- ordered Hf0.25Zr0.5Ti0.25O2 (Pm, no. 6), +3% isotropic strain within the (001) plane: r²SCAN (remark: without LO-TO splitting) highest Γ-point phonon frequency 954 cm⁻¹
- Ti2ZrS3Se3 (P3m1, no. 156), at 2 gigapascals: r2SCAN+D3(BJ) (remark: without LO-TO splitting) highest Γ-point phonon frequency 366 cm⁻¹
- InBPAs (P3m1, no. 156): PET-OMAD-S (machine-learned potential) (remark: without LO-TO splitting) highest Γ-point phonon frequency 694 cm⁻¹
- RbLi2VO4 (I-42m, no. 121), lattice parameters set to KLi2VO4 values: r²SCAN (remark: without LO-TO splitting) highest Γ-point phonon frequency 847 cm⁻¹
- ordered In0.5Al0.5P0.5As0.5 (P3m1, no. 156): GGA-PBEsol (remark: without LO-TO splitting) highest Γ-point phonon frequency 407 cm⁻¹
- As3BN4 (P-43m, no. 215): rev-vdW-DF2 (remark: without LO-TO splitting) highest Γ-point phonon frequency 732 cm⁻¹
- BaCu2GeS4 (P3121, no. 152), +0.8% isotropic strain within the (0001) plane: GGA-PBEsol (remark: without LO-TO splitting) highest Γ-point phonon frequency 380 cm⁻¹
- ordered BaZn2AlSi0.5Ge0.5 (Amm2, no. 38), under uniaxial strain of -2.25% in the [001] direction: GGA-PBEsol (remark: without LO-TO splitting) highest Γ-point phonon frequency 354 cm⁻¹
- ZrTa2Rh9 (P-3m1), +2% uniaxial strain along [11-20], other dimensions held: GGA-PBEsol (remark: without LO-TO splitting) highest Γ-point phonon frequency 244 cm⁻¹
- LiTlZrF6 (P312, no. 149), lattice parameters set to LiTlTiF6 values: PET-OMat-S (machine-learned potential) (remark: without LO-TO splitting) highest Γ-point phonon frequency 569 cm⁻¹
- alpha-ThSi2-type LaSi2: HSE (remark: without LO-TO splitting) highest Γ-point phonon frequency 452 cm⁻¹
- Sn2O3 (R-3): DFT-LDA (remark: doubtful: it relaxed to a cell whose proportions differ from the given one's by over 8%; without LO-TO splitting) highest Γ-point phonon frequency 615 cm⁻¹
- CaAlNi4 (F-43m, no. 216), lattice parameters set to CaMgNi4 values: GGA-PBEsol (remark: without LO-TO splitting) highest Γ-point phonon frequency 308 cm⁻¹
- K2SnBr4 (C2/m, no. 12): PET-MAD-S 1.6 (machine-learned potential) (remark: without LO-TO splitting) highest Γ-point phonon frequency 138 cm⁻¹
- Au2TiF6 (P-31m, no. 162): GGA-PBEsol (remark: without LO-TO splitting) highest Γ-point phonon frequency 584 cm⁻¹
- Sn2GePb5 (P3m1, no. 156): HISS (remark: without LO-TO splitting) highest Γ-point phonon frequency 181 cm⁻¹